Calculated properties

We ran DFT (r2SCAN) on low-temperature 4H-strontium manganite and found that its ρ is 5.46 g/cc, its energy relative to competing phases is -38 meV per atom and its cohesive energy of the solid is 5.34 eV per atom.
When BiMnVO5 (P-1) is calculated with r2SCAN+U, the enthalpy of formation is -2.08 eV per atom.
When Fe4 O7 Rb2 (P-31m) is calculated with r2SCAN+U fit to orders, the magnon bandwidth from energy mapping is 122 meV, the Weiss temperature θ from a fit to spin-configuration energies is -1074 K, the magnon velocity from energy mapping is 28.2 km s⁻¹ and the mean-field T_N from exchange constants fitted to magnetic orderings is 1019 K.
We ran DFT-PBEsol on Co1 Th3 (Cmcm) and found that its magnetization M is 0.00 Bohr magnetons per atom.
When Fe1 Ni3 P2 (Pn-3m) is calculated with DFT (r2SCAN), the magnetization M is 0.00 Bohr magnetons per atom.
When Cu1 Mn1 Ni1 (P4mm) is calculated with DFT (r2SCAN), the enthalpy of formation is -0.13 eV per atom.
We ran DFT-PBE on Cl6 Li1 Ni2 (Fdd2) and found that its V/N is 21.2 Å3/atom.
When Ta3Ru (Pm-3n) is calculated with DFT (r2SCAN), the elastic shear modulus is 102 GPa and the tensile modulus is 268 GPa.
When K3 O8 Sc1 V2 (P-3m1) is calculated with r2SCAN+rVV10, the magnetization M is 0.00 Bohr magnetons per atom.
When CuFeO2 (Cc) is calculated with a study of an altermagnet's splitting in HSE06 (with r2SCAN's k-mesh correction) (remark: from a coarse k-mesh), the average altermagnetic spin splitting (HSE06) is 0.034 eV.
We ran DFT (r2SCAN) on CsLi5S3 (P4/mmm) and found that its enthalpy of formation is -1.42 eV per atom.
We ran DFT-PBE on Cs2CrSe2 (Cmcm) and found that its magnetization M is 0.00 Bohr magnetons per atom.